Simulation summary

V_O in a-In-Ga-Zn-O (In:Ga:Zn = 2:3:1), sample #3, 174 atoms by HISS (remark: a learned potential made the glass; not checked against measurements) => long-range migration barrier from the deepest site (charge +2) 1.67 eV
polar orthorhombic (Pca21) Hf0.25Zr0.75O2 with uncompensated vacancies on 3.12% of the O sites, stress-free, one quasi-random Zr24Hf8O62 cell by GGA-PBEsol (remark: not checked against measurements) => Hill bulk modulus 202 GPa, Hill shear modulus 103 GPa
a regular Si-Si bond with added F near the interface of nitrided SiO2 on Si(001), 1.2 Å into the Si from interface 1 by r²SCAN (remark: one site in one model; the same calculation in HSE06 missed its lab check) => transition level above valence band of Si (+1/-1) 0.60 eV
diamond cubic elemental silicon, Ag substitutional (Ag_Si), charge -2, spin 1/2, about C1 symmetry, nucleus: Si with 3 Si at 2.32 to 2.36 Å and 1 Ag at 2.44 Å, with the most spin by DD-PBE0 on HSE06 geometries (remark: the isotropic part lacks core polarization) => isotropic ²⁹Si hyperfine coupling a -171 MHz, axial ²⁹Si hyperfine coupling b (A∥ = a + 2b) -26.9 MHz
neutral C atom interacting with a neutral Ta atom in vacuum, most stable electronic state found, E = 0 for the dissociated atoms by scalar-relativistic Hartree-Fock (remark: not checked against measurements; lacks spin-orbit coupling, which matters here) => interaction energy (0.8 Å apart) 123.7 eV, interaction energy (0.9 Å apart) 72.34 eV, interaction energy (1 Å apart) 41.80 eV, interaction energy (1.1 Å apart) 23.96 eV, interaction energy (1.2 Å apart) 12.78 eV, interaction energy (1.3 Å apart) 6.069 eV
rutile magnesium difluoride, substitutional S on the F site (S_F) by r²SCAN => distance from the S atom to its nearest neighbour, F (charge +4) 1.61 Å, displacement of the S atom from the lattice site (charge +4) 1.62 Å, distance from the S atom to its nearest neighbour, F (charge +3) 1.63 Å, displacement of the S atom from the lattice site (charge +3) 1.61 Å, distance from the S atom to its nearest neighbour, F (charge +2) 1.66 Å, displacement of the S atom from the lattice site (charge +2) 1.22 Å
reaction AlCpCl2* → AlCl2* + (Cp)* on Al/Ir-terminated IrAl(110) by harmonic transition-state theory on rev-vdW-DF2 (remark: this method missed its lab check on barriers) => log10 of the forward rate constant in s⁻¹ (200 °C) 5.2, log10 of the forward rate constant in s⁻¹ (300 °C) 6.9, log10 of the forward rate constant in s⁻¹ (400 °C) 8.1, log10 of the backward rate constant in s⁻¹ (300 °C, per site at unit coverages) 6.7, log10 of the reaction probability per collision from the gas (300 °C) 0.0
gallium zinc oxide (amorphous, 1 Ga per 2 Zn), O atom (bonded to 2 Ga and 1 Zn at 1.89 to 1.92 Å), non-defective cell, melt-quench realization 1 by LAK on r2SCAN geometries (remark: such values missed their lab check; a learned potential made the glass) => quadrupole coupling C_Q of ¹⁷O -3.20 MHz
bare TiN(100) slab, reaction [C6H6N]* + TiCl4 → Cl* + [C6H6N]TiCl3 at a full inhibitor layer of aniline (bound by aniline → C6H6N* + ½ H2; 4.5 per nm²), at a gas pressure of 10 Pa, in a 1.78 nm² simulation cell by transition-state theory on optB88-vdW//r2SCAN+rVV10 (remark: not checked against measurements; from a constrained structure, not a true saddle; its electronic state is in doubt; the true top may be higher; with estimated vibrations) => log10 of the net rate per site in s⁻¹, ignoring competing reactions (150 °C) -26.1, log10 of the net rate per site in s⁻¹, ignoring competing reactions (250 °C) -21.4, log10 of the net rate per site in s⁻¹, ignoring competing reactions (350 °C) -18.1
nitrogen-doped silicon (Fd-3m) with a substitutional dopant concentration of 3.9×10²⁰ cm⁻³ (0.781 at.%), non-SOC calculation, ordered array of charge-neutral dopants, undoped r2SCAN cell parameters, dopant point group 3m by TASK on r2SCAN geometries (remark: not checked against measurements; another form is close in energy, and other methods may prefer it) => shift on doping of the lowest level into which the valence band edge splits (majority spin) -0.037 eV, spectral weight of the lowest level into which the valence band edge splits (majority spin) 63 %, shift on doping of the second-lowest level into which the valence band edge splits (majority spin) 0.054 eV, spectral weight of the second-lowest level into which the valence band edge splits (majority spin) 30 %
gallium(III) arsenide (F-43m), S on As's site at the Ga core of the 30° Shockley partial, Burgers vector 1/6⟨112⟩, line along ⟨110⟩, glide plane (111), core structure: glide set, with its core atoms paired along the line, one defect per 16.0 Å of line by HSE06 on r2SCAN geometries (remark: the same calculation in r2SCAN missed its lab check in Si; includes the potential of a charged line, which depends on the cell) => binding energy to the dislocation (positive if they attract, Fermi level 0.42 eV above the valence band) 0.47 eV, binding energy to the dislocation (positive if they attract, Fermi level 1.27 eV above the valence band) 0.47 eV
Ba-doped m-HfO₂ (P21/c), 3.12 cat% Ba, with 1.56% compensating O vacancies, -1% biaxial strain relative to the polar phase's (001) plane, lowest-energy orientation for this phase, one Hf₃₁BaO₆₃ SQS cell by r2SCAN+rVV10 => mean Born effective charge of Ba 2.90 e, mean Born effective charge of Hf 5.13 e, mean Born effective charge of O -2.57 e